First-principles data

r²SCAN run on trigonal lutetium aluminum tungsten oxide LuAlWO₆ (#149) finished: electron effective mass m* = 1.20 mₑ
vdW-DF-C09 run on AlIrF6 (R-3) finished: electron effective mass m* = 4.55 mₑ
r²SCAN run on monoclinic Y₂BiSbS₆ (#6) finished: electron effective mass m* = 0.71 mₑ
r²SCAN run on Al4PAsSb2 (P3m1) finished: electron effective mass m* = 0.24 mₑ